Computed values

[r2SCAN meta-GGA] amorphous Ga-Zn oxide (Ga:Zn = 1:2), Zn atom (bonded to 4 O; 2.44 Å from the defect) at an O vacancy (charge +2; the missing O was bonded to 1 Ga and 3 Zn; nearest metals Zn at 2.3 Å, Zn at 2.4 Å, Zn at 2.7 Å, Ga at 3.0 Å and Ga at 3.5 Å) (remark: not checked against measurements; a learned potential made the glass; without the cell's charged background, about 0.2 eV higher per unit of positive charge; with the core hole its sign may differ): ΔE_B(Zn 1s, initial state) with respect to the pristine-film Zn average = 0.05 eV, change in the atom's initial-state Zn 1s binding energy on introducing the defect = -0.37 eV
[r2SCAN meta-GGA] amorphous indium-zinc oxide (1:5 In:Zn), Zn atom (bonded to 5 O; 3.97 Å from the defect) at an O vacancy holding two H (charge +2; as one H on metal and a hydroxyl; the missing O was bonded to 2 In and 2 Zn; nearest metals Zn at 1.8 Å, In at 2.4 Å, In at 2.4 Å, Zn at 2.8 Å and Zn at 3.6 Å) (remark: not checked against measurements; a learned potential made the glass; without the cell's charged background, about 0.2 eV higher per unit of positive charge; with the core hole its sign may differ): ΔE_B(Zn 1s, initial state) with respect to the pristine-film Zn average = -0.28 eV, change in the atom's initial-state Zn 1s binding energy on introducing the defect = -0.01 eV
[r2SCAN meta-GGA] amorphous mixed oxide of indium, gallium and zinc in the atomic proportions 2:1:3, Zn atom (neighbours O at 1.94, 1.96, 2.01 and 2.10 Å; nearest metal Zn at 2.90 Å; 2.44 Å from the defect) at interstitial H (charge +1; as a hydroxyl; nearest metals Zn at 2.4 Å, Zn at 2.4 Å, In at 2.5 Å, In at 2.6 Å and In at 2.7 Å) (remark: not checked against measurements; a learned potential made the glass; without the cell's charged background, about 0.2 eV higher per unit of positive charge; with the core hole its sign may differ): ΔE_B(Zn 1s, initial state) with respect to the pristine-film Zn average = 0.33 eV, change in the atom's initial-state Zn 1s binding energy on introducing the defect = 0.36 eV
[r2SCAN meta-GGA] amorphous mixed oxide of indium, gallium and zinc in the atomic proportions 1:3:6, Zn atom (bonded to 4 O; 3.75 Å from the defect) at an O vacancy with one H 4.2 Å away (charge -1; as H on metal; the missing O was bonded to 1 Ga and 3 Zn; the metals nearest to the vacant site are Zn at 1.4 Å, Zn at 1.4 Å, Zn at 1.6 Å, Zn at 3.4 Å and Zn at 3.4 Å) (remark: not checked against measurements; a learned potential made the glass; metals trap two of the electrons, and in HSE06 such forms are almost never as stable as charge +1; without the cell's charged background, about 0.2 eV higher per unit of positive charge; with the core hole its sign may differ): ΔE_B(Zn 1s, initial state) with respect to the pristine-film Zn average = 0.26 eV, change in the atom's initial-state Zn 1s binding energy on introducing the defect = 0.13 eV
[r2SCAN meta-GGA] amorphous gallium-zinc oxide (1:5 Ga:Zn), Zn atom (bonded to 3 O; 3.92 Å from the defect) at an O vacancy (charge 0; the missing O was bonded to 1 Ga and 3 Zn; nearest metals Zn at 1.6 Å, Ga at 1.6 Å, Zn at 2.4 Å, Zn at 2.4 Å and Ga at 3.2 Å) (remark: not checked against measurements; a learned potential made the glass; with the core hole its sign may differ): ΔE_B(Zn 1s, initial state) with respect to the pristine-film Zn average = 0.60 eV, change in the atom's initial-state Zn 1s binding energy on introducing the defect = -0.04 eV
[r2SCAN meta-GGA] amorphous In-Zn oxide (In:Zn = 1:3), Zn atom (bonded to 4 O; 3.63 Å from the defect) at interstitial H (charge +1; as a hydroxyl; nearest metals Zn at 2.4 Å, Zn at 2.5 Å, In at 2.6 Å, In at 2.9 Å and Zn at 2.9 Å) (remark: not checked against measurements; a learned potential made the glass; includes a lasting rearrangement of the glass; without the cell's charged background, about 0.2 eV higher per unit of positive charge; with the core hole its sign may differ): ΔE_B(Zn 1s, initial state) with respect to the pristine-film Zn average = -0.12 eV, change in the atom's initial-state Zn 1s binding energy on introducing the defect = 0.20 eV